Simulation summary

crystal; space group; theory; enthalpy of formation [eV atom⁻¹]
TiCo6Al5; Cmmm; MACE-MPA-0 (machine-learned potential); -0.60